Calculated properties

PW91 run on W2Se3S, ultrathin sheet (remark: doubtful) finished: electron affinity = 3.57 eV